Formula; Symmetry; Case; Theory; DOS within ~0.4 eV of EF [states/eV per atom]
W3SnS7Se; P3m1, #156; S-site As (site 7 of 7), on 1 of 21 sublattice sites; r2SCAN+rVV10; 0.152